Simulation summary

According to SCAN, Sr2RuSnO6 (P4/mmm) (at 2 GPa) (remark: not the ground state; doubtful) has a net moment of 0.20 μB per atom.